Computed values

Q: What does SevenNet-0 (machine-learned potential) give for cubic Pb1 S4 Sn3 (Pm-3m, No. 221) (remark: doubtful: the cell and its end members may not have kept one structure)?
A: The energy relative to the composition-weighted average of PbS and SnS in their Fm-3m forms is 1.112 meV per atom.